{"formula": "gas-phase reaction MoOCl4 + CH3SH → MoO(CH3S)Cl3 + HCl", "xc": "ωB97X-D3(BJ)", "Mo–S internuclear separation for the new bond in the first-listed product [Å]": 2.28, "Mo-S Mayer BO (bond formed, product 1)": 1.39, "net atomic charge of Mo in the first product by Hirshfeld partitioning [e]": 0.75, "distance between the newly bonded H and Cl atoms in the second product [Å]": 1.28, "H-Cl Mayer BO (bond formed, product 2)": 0.99}